[r2SCAN+rVV10] Fm-3m ScAs(100) on Fm-3m TiC(100): work of separation = 1.09 J m⁻², smallest cross-interface atomic separation = 2.08 Å, Φ(ScAs) − Φ(TiC) = -0.237 eV
[r2SCAN+rVV10] SrGeTeO6(11-22) deposited on germanium selenide (100): work of separation = 0.822 J m⁻², smallest cross-interface atomic separation = 1.78 Å, interface dipole barrier = 0.0540 eV
[r2SCAN+rVV10] AlB2-type yttrium disilicide (11-20) deposited on copper(110), fit 4: work of separation = 2.49 J m⁻², smallest cross-interface atomic separation = 2.24 Å, Φ(YSi2) − Φ(Cu) = -0.838 eV
[r2SCAN+rVV10] neodymium monosulfide (100) deposited on titanium monosilicide (110): work of separation = 1.54 J m⁻², smallest cross-interface atomic separation = 2.47 Å, Φ(NdS) − Φ(TiSi) = -1.66 eV